{"formula": "R-Nb2O5", "sg": "C2/m", "experiment": "Nb2O5 (orthorhombic, Pbam): band gap 3.5 eV", "xc": "DFT-HSE06", "theoretical direct band gap [eV]": 4.542, "harmonic mean of the directional hole effective masses [m_e]": 1.865}
{"formula": "rhombohedral Ba₂BiBr", "sg": "R-3m, No. 166", "case": "(0001) in-plane biaxial strain of -3%", "xc": "DD-RSH-CAM", "theoretical direct band gap [eV]": 1.548}
{"formula": "trigonal In₅SbS₉", "sg": "P31m, No. 157", "xc": "r2SCAN+D3(BJ)", "theoretical direct band gap [eV]": 1.822}
{"formula": "monoclinic Rb₄ZnCdGeSn", "sg": "Cm, No. 8", "xc": "DFT-HSE06", "theoretical direct band gap [eV]": 0.817}
{"formula": "RbAg2AuSe2", "sg": "C2/m", "xc": "HISS+SOC", "theoretical direct band gap [eV]": 2.897, "harmonic mean of the directional hole effective masses [m_e]": 0.551}
{"formula": "trigonal LaNaSeSO₈", "sg": "P3m1, No. 156", "xc": "GW (G0W0@r2SCAN)", "theoretical direct band gap [eV]": 7.670}
{"formula": "rhombohedral Mg₃CdO₄", "sg": "R-3m, No. 166", "xc": "DFT-HSE06", "theoretical direct band gap [eV]": 3.812}
{"formula": "monoclinic In₄SiO₈", "sg": "C2/m, No. 12", "case": "at 4 gigapascals", "xc": "DFT-PBEsol", "theoretical direct band gap [eV]": 1.455}